We ran HSE06 on a neutral Vac(In) center (site 3 of 3) in tetragonal In5AlP6 [P-4m2] (24-atom cell) (remark: doubtful) and found that its net spin moment of the cell is 0.250 μB and its largest spin moment on one atom is 0.029 μB. We ran PET-OMAD-S (machine-learned potential) on orthorhombic YGe3(001) [Cmcm] (9.7 Å film) and found that its surface energy is 1.1 J/m2.